Computed values

- Sn2OFBr in Cmme, +5.4% shear strain between [010] and [001]: PBEsol total energy per atom referenced to zero strain 2.869 meV atom⁻¹, shear stress τ 0.929 GPa
- CaPdF6 in Fm-3m, +2% biaxial strain in the (111) plane: r2SCAN total energy per atom referenced to zero strain 1.833 meV atom⁻¹, ⟨σ_∥⟩ (tension positive) 0.835 GPa
- Ga2AlNP2 in I-4m2, +3% [001] uniaxial strain, lateral dimensions fixed: MS-PBEl total energy per atom referenced to zero strain 6.717 meV atom⁻¹, uniaxial stress (tension positive) 4.238 GPa
- ordered Ga0.75Al0.25N in P3m1, (0001)-plane biaxial strain: -2.4%: LDA total energy per atom referenced to zero strain 19.43 meV atom⁻¹, ⟨σ_∥⟩ (tension positive) -12.05 GPa
- KAuSe2 in P4/mbm, under biaxial strain of -3% in the (100) plane, other dimensions fixed: PBEsol total energy per atom referenced to zero strain 12.09 meV atom⁻¹, ⟨σ_∥⟩ (tension positive) -2.533 GPa
- tin disulfide (SnS2) in Fd-3m, uniaxially strained by -1.2% along [001]: CHGNet 0.3.0 (machine-learned potential) total energy per atom referenced to zero strain 0.158 meV atom⁻¹, uniaxial stress (tension positive) -0.185 GPa
- MgCdSTe in R3m, +1% biaxial strain in the (0001) plane: PBEsol total energy per atom referenced to zero strain 1.373 meV atom⁻¹, ⟨σ_∥⟩ (tension positive) 0.804 GPa
- InAl4As2Sb3 in Cm, +2% uniaxial strain along [010], other dimensions held: r2SCAN total energy per atom referenced to zero strain 3.679 meV atom⁻¹, uniaxial stress (tension positive) 2.099 GPa
- Pb3Sn2SeTe4 in I4mm, -1.2% uniaxial strain along [100]: r2SCAN total energy per atom referenced to zero strain 0.808 meV atom⁻¹, uniaxial stress (tension positive) -0.633 GPa
- Pb3CdTe4 in Pmmm, (001)-plane biaxial strain: +2%: GFN1-xTB (tight binding) total energy per atom referenced to zero strain 11.21 meV atom⁻¹, ⟨σ_∥⟩ (tension positive) 2.889 GPa
- NbAsS in Immm, uniaxially strained by -1.5% along [001]: SevenNet-0 (machine-learned potential) total energy per atom referenced to zero strain 1.097 meV atom⁻¹, uniaxial stress (tension positive) -1.334 GPa
- 2H-aluminum nitride, under +2.25% shear between [0001] and [1-100]: MEAM (force field) total energy per atom referenced to zero strain 1.134 meV atom⁻¹, shear stress τ 1.544 GPa
- Na2Ga2O2SSe in Pm, +1% biaxial strain in the (001) plane: PBEsol total energy per atom referenced to zero strain 1.062 meV atom⁻¹, ⟨σ_∥⟩ (tension positive) 0.883 GPa
- moganite (silica), (100)-plane biaxial strain: +3%: PET-OMat-S (machine-learned potential) (remark: doubtful) total energy per atom referenced to zero strain 3.949 meV atom⁻¹, ⟨σ_∥⟩ (tension positive) 1.539 GPa
- GaAl2BN4 in I-4, (001)-plane biaxial strain: -1%: AM05 total energy per atom referenced to zero strain 2.183 meV atom⁻¹, ⟨σ_∥⟩ (tension positive) -3.524 GPa
- Cu2CdGeS2Se2 in Fmm2, (001)-plane biaxial strain: -3.6%: SCAN+rVV10 total energy per atom referenced to zero strain 16.31 meV atom⁻¹, ⟨σ_∥⟩ (tension positive) -3.264 GPa
- magnesium orthosilicate (Mg2SiO4) in P-3m1, (0001)-plane biaxial strain: +0.5%: r2SCAN total energy per atom referenced to zero strain 0.257 meV atom⁻¹, ⟨σ_∥⟩ (tension positive) 1.227 GPa
- ordered AlP0.75As0.25 in Amm2, (010)-plane biaxial strain: -1.5%: PBEsol total energy per atom referenced to zero strain 5.069 meV atom⁻¹, ⟨σ_∥⟩ (tension positive) -2.542 GPa
- ordered InP0.75Sb0.25 in Amm2, (100)-plane biaxial strain: -0.75%: r2SCAN total energy per atom referenced to zero strain 1.064 meV atom⁻¹, ⟨σ_∥⟩ (tension positive) -0.851 GPa
- ordered GaTe0.75Se0.25 in P3m1, under +2.25% shear between [0001] and [11-20]: MACE-MPA-0+D3(BJ) (machine-learned potential) total energy per atom referenced to zero strain 0.621 meV atom⁻¹, shear stress τ 0.302 GPa
- InGa2BSb3P in Cm, (010)-plane biaxial strain: +2%: CAM-B3LYP (remark: doubtful: the cell isn't fully relaxed) total energy per atom referenced to zero strain 10.49 meV atom⁻¹, ⟨σ_∥⟩ (tension positive) 3.216 GPa
- SrCu2O3 in Pmmn, uniaxially strained by -0.5% along [001]: MACE-MPA-0 (machine-learned potential) total energy per atom referenced to zero strain 0.100 meV atom⁻¹, uniaxial stress (tension positive) -0.472 GPa
- NbAs in I41md, +1% biaxial strain in the (110) plane: vdW-DF3-opt2 total energy per atom referenced to zero strain 3.855 meV atom⁻¹, ⟨σ_∥⟩ (tension positive) 3.785 GPa
- zirconium germanate (ZrGeO4) in Cmmm, (010)-plane biaxial strain: -2.25%: MACE-MPA-0 (machine-learned potential) total energy per atom referenced to zero strain 22.03 meV atom⁻¹, ⟨σ_∥⟩ (tension positive) -14.27 GPa
- AlGe2Sb in I-42d, (001)-plane biaxial strain: +1.6%: r2SCAN total energy per atom referenced to zero strain 4.215 meV atom⁻¹, ⟨σ_∥⟩ (tension positive) 1.566 GPa
- ordered Ga0.75Al0.25P0.5Sb0.5 in Cmm2, uniaxially strained by +1.5% along [001]: SevenNet-0 (machine-learned potential) total energy per atom referenced to zero strain 0.906 meV atom⁻¹, uniaxial stress (tension positive) 0.787 GPa
- zinc-blende Si0.5Ge0.5 in F-43m, under +3.6% shear between [001] and [110]: r2SCAN total energy per atom referenced to zero strain 6.683 meV atom⁻¹, shear stress τ 2.782 GPa
- wurtzite CdSe in P63mc, -0.5% biaxial strain in the (10-10) plane: PBEsol total energy per atom referenced to zero strain 0.402 meV atom⁻¹, ⟨σ_∥⟩ (tension positive) -0.342 GPa
- silicon (Si) in C2/m, +2% [100] uniaxial strain, lateral dimensions fixed: r2SCAN total energy per atom referenced to zero strain 3.911 meV atom⁻¹, uniaxial stress (tension positive) 2.980 GPa
- TaW3Mo4 in Pmmm, (100)-plane biaxial strain: +0.75%: PBEsol (remark: doubtful) total energy per atom referenced to zero strain 3.304 meV atom⁻¹
- MgHgZn2S4 in R3m, -2.4% biaxial strain in the (0001) plane: LDA total energy per atom referenced to zero strain 9.494 meV atom⁻¹, ⟨σ_∥⟩ (tension positive) -3.054 GPa
- AgAlTe2 in I-42d, -1.6% uniaxial strain along [110]: PET-OMAD-S (machine-learned potential) total energy per atom referenced to zero strain 1.214 meV atom⁻¹, uniaxial stress (tension positive) -0.805 GPa